Calculated properties

When orthorhombic NiScZn(011) in #63 (non-spin-polarized) is calculated with r²SCAN, the E_surf is 1.55 J/m^2.
We ran PBEsol on o-B3Ni4(302) (non-spin-polarized) and found that its E_surf is 2.65 J/m^2.
We ran r²SCAN on orthorhombic HfTcV(010) in #74 and found that its E_surf is 2.97 J/m^2.
When monoclinic Fe13Ge2(801) in #12 is calculated with r²SCAN, the E_surf is 2.20 J/m^2.
We ran r2SCAN+rVV10 on monoclinic Ge4Se6Si(10-1) in #9 and found that its E_surf is 0.24 J/m^2.
We ran r²SCAN on orthorhombic BaCuLaTe3(130) in #63 and found that its E_surf is 0.35 J/m^2.
We ran r2SCAN+rVV10 on orthorhombic Sc5Te2(010) in #63 and found that its E_surf is 1.13 J/m^2.
When hexagonal ordered Mn5Ge1.5Si1.5(10-10) in #189 is calculated with r²SCAN, the E_surf is 1.63 J/m^2.
We ran r²SCAN on cubic Cu15Sn4(110) in #220 and found that its E_surf is 1.16 J/m^2.
When the (110) surface of K2BeSnTe4 in I-42m is calculated with r2SCAN+rVV10, the E_surf is 0.30 J/m^2.
When rhombohedral indium triphosphide(10-11) in #166 is calculated with RPBE, the E_surf is 0.27 J/m^2.
When orthorhombic Ba7O24SrZn16(001) in #69 is calculated with r²SCAN, the E_surf is 0.99 J/m^2.